K5H3F2 (space group C2/m, No. 12) was studied in HSE06, where its computed minimum vertical band gap equals 5.192 eV.

Within r²SCAN, BaAgSb (space group I41md, No. 109) is found to have a computed minimum vertical band gap of 0.517 eV.